DFT results

According to hybrid DFT (HSE06), TaTiWMo5 (space group No. 131) (remark: doubtful: it includes the strain energy of another functional's geometry) has an excess enthalpy over a mechanical mixture of P42/mmc TaW2Mo5 and P42/mmc TaTi2Mo5 of -40.77 meV per atom.
According to hybrid DFT (HSE06), Ta2Ti3WMo10 (space group No. 47) (remark: doubtful: it includes the strain energy of another functional's geometry) has an excess enthalpy over a mechanical mixture of P42/mmc TaW2Mo5 and P42/mmc TaTi2Mo5 of -29.11 meV per atom.